DFT results

NbWTi2O8 (space group P2/m, No. 10), (010) in-plane biaxial strain of -2% / RPBE / near-Fermi-level density of states (DOS, window half-width ≈ 0.4 eV): 0.535 states/eV per atom
W2MoN3 (space group Imm2, No. 44), (001) in-plane biaxial strain of +1.2% / DFT (PBEsol) / near-Fermi-level density of states (DOS, window half-width ≈ 0.4 eV): 0.537 states/eV per atom / strain-induced change in total energy: 6.929 meV/atom / average in-plane stress (σxx + σyy)/2 (tensile > 0): 9.190 GPa
AgZr2 (space group Fd-3m) / DFT (PBE) / near-Fermi-level density of states (DOS, window half-width ≈ 0.4 eV): 1.330 states/eV per atom / energy relative to the Cmmm phase: -7.32 meV/atom
TiCr2NbO8 (space group Cmmm, No. 65), at the lattice parameters of TiRu2NbO8 / DFT (PBEsol) / near-Fermi-level density of states (DOS, window half-width ≈ 0.4 eV): 0.291 states/eV per atom / near-EF spin polarization: 98.65 % / max. atomic spin moment ms: 2.011 μB